We ran LAK on r2SCAN geometries on a Zn atom (bonded to 4 O; 3.59 Å from the defect) at interstitial H (charge +1; as a hydroxyl; nearest metals Zn at 2.2 Å, Zn at 2.4 Å, Zn at 2.5 Å, Zn at 2.6 Å and Zn at 3.0 Å) in In-Zn-O in the amorphous phase (In:Zn at. ratio 1:5) (remark: such values missed their lab check; a learned potential made the glass; includes a lasting rearrangement of the glass) and found that its zinc-67 quadrupolar coupling C_Q is -22.8 MHz.
We ran LAK on r2SCAN geometries on a Zn atom (bonded to 4 O; 3.97 Å from the defect) at interstitial H (charge -1; as H on metal; nearest metals Zn at 1.6 Å, Zn at 1.7 Å, Zn at 2.7 Å, In at 2.9 Å and Zn at 3.2 Å) in In-Zn-O in the amorphous phase (In:Zn at. ratio 1:3) (remark: such values missed their lab check; a learned potential made the glass; usually not the lowest form at this charge; includes a lasting rearrangement of the glass) and found that its zinc-67 quadrupolar coupling C_Q is 15.2 MHz.